Task: estimate the ωB97M-V//ωB97X-D3(BJ) result for the gas-phase dissociative ionization e⁻ + GaMe(NHMe) → Ga(NHMe)⁺ + CH3 + 2 e⁻ (remark: not checked against measurements).
Answer: thermochemical threshold energy at 0 K 8.90 eV

Task: estimate the r2SCAN-D4//ωB97X-D3(BJ) result for the gas-phase dissociative electron attachment e⁻ + AsHPh → AsH⁻ + Ph (remark: not checked against measurements).
Answer: thermochemical threshold energy at 0 K 1.91 eV

Task: estimate the PBE0-D3(BJ)//ωB97X-D3(BJ) result for the gas-phase dissociative electron attachment e⁻ + IrCp(PMe3) → Ir(PMe3)⁻ + Cp (remark: not checked against measurements; a ground state's spin is unsure).
Answer: thermochemical threshold energy at 0 K 3.11 eV

Task: estimate the CCSD(T)//ωB97X-D3(BJ) result for Re(OH)⁻ formation through loss of neutral OH in DEA to gaseous Re(OH)2 (remark: not checked against measurements; includes a large, rough spin-orbit shift; a ground state's spin is unsure).
Answer: thermochemical threshold energy at 0 K 3.62 eV